We ran MACE-MPA-0+D3(BJ) (machine-learned potential) on Ti3GeO8 (Cmmm) (on the lattice of Sn3GeO8) and found that its wavenumber of the lowest-lying optical phonon at the Brillouin zone centre (negative if imaginary) is -226.6 1/cm.

We ran MACE-MPA-0 (machine-learned potential) on Ir4GeSi3 (R3) and found that its wavenumber of the lowest-lying optical phonon at the Brillouin zone centre (negative if imaginary) is 94.61 1/cm.